Simulation summary

ordered Cd₀.₁Zn₀.₉ in Amm2, +0.75% (001) biaxial strain by SevenNet-0 (machine-learned potential) => total energy per atom referenced to zero strain 0.189 meV/atom, direction-averaged in-plane stress σip (positive for tension) 0.240 GPa
SrPbF₄ in R3̄m, +2% (0001) biaxial strain by MACE-MPA-0 (machine-learned potential) => total energy per atom referenced to zero strain 4.107 meV/atom, direction-averaged in-plane stress σip (positive for tension) 1.834 GPa
Sc₂AlGaO₆ in Cm, +2.4% biaxial strain parallel to (010), zero out-of-plane strain by PET-OMat-S (machine-learned potential) => total energy per atom referenced to zero strain 15.15 meV/atom, direction-averaged in-plane stress σip (positive for tension) 8.483 GPa
Sr₂SnTiO₆ in I4/m, -1.5% biaxial strain parallel to (100), zero out-of-plane strain by DFT (PBEsol) => total energy per atom referenced to zero strain 8.030 meV/atom, direction-averaged in-plane stress σip (positive for tension) -6.685 GPa
TiMoN in I41md, -1.6% biaxial strain in the (001) plane by SevenNet-l3i5 (machine-learned potential) => total energy per atom referenced to zero strain 9.666 meV/atom, direction-averaged in-plane stress σip (positive for tension) -8.308 GPa
KCuVN₂ in P4̄m2, -1.5% biaxial strain parallel to (001), zero out-of-plane strain by SevenNet-0 (machine-learned potential) => total energy per atom referenced to zero strain 3.262 meV/atom, direction-averaged in-plane stress σip (positive for tension) -2.436 GPa
Cd₂Zn₃Se₄Te in Imm2, +3% (001) biaxial strain by Stillinger-Weber (force field) => total energy per atom referenced to zero strain 12.94 meV/atom, direction-averaged in-plane stress σip (positive for tension) 2.586 GPa
In3Al4P3As4 in R3m, -0.8% uniaxial strain along [0001] by DFT (PBEsol) => total energy per atom referenced to zero strain 0.558 meV/atom, axial stress under uniaxial loading (tensile positive) -0.933 GPa
Ni₃Sn₄ in C2/m, -1% (100) biaxial strain by PET-OMat-S (machine-learned potential) => total energy per atom referenced to zero strain 1.669 meV/atom, direction-averaged in-plane stress σip (positive for tension) -1.522 GPa
ordered Sn₀.₅Ge₀.₅O₂ in P2₁/c, +1% biaxial strain parallel to (001), zero out-of-plane strain by rigid-ion Morse (force field) => total energy per atom referenced to zero strain 3.675 meV/atom, direction-averaged in-plane stress σip (positive for tension) 5.390 GPa
YAlO₃ in R3̄, +1.5% (0001) biaxial strain by PET-OMAD-S (machine-learned potential) => total energy per atom referenced to zero strain 6.376 meV/atom, direction-averaged in-plane stress σip (positive for tension) 5.857 GPa
wurtzite InN in P63mc, +3% biaxial strain in the (0001) plane, other dimensions held by GFN1-xTB (tight binding) => total energy per atom referenced to zero strain 15.90 meV/atom, direction-averaged in-plane stress σip (positive for tension) 4.562 GPa
CoNi₂B₃ in Amm2, +3% biaxial strain parallel to (001), zero out-of-plane strain by SevenNet-l3i5 (machine-learned potential) => total energy per atom referenced to zero strain 22.53 meV/atom, direction-averaged in-plane stress σip (positive for tension) 14.08 GPa
GeSi3O8 in Immm, +0.75% biaxial strain in the (001) plane by DFT (PBE) => total energy per atom referenced to zero strain 2.190 meV/atom, direction-averaged in-plane stress σip (positive for tension) 5.388 GPa
GeSi2O6 in C2, +1.5% shear strain between [100] and [010] by DFT (PBE) => total energy per atom referenced to zero strain 0.274 meV/atom, shear stress 0.432 GPa
Ba₂YTaO₆ in P4/mmm, -1% uniaxial deformation along [110] by DFT (PBEsol) => total energy per atom referenced to zero strain 1.432 meV/atom, axial stress under uniaxial loading (tensile positive) -2.846 GPa